Calculated properties

r²SCAN run on CrNi2Pt in P4/mmm finished: bulk modulus = 200 GPa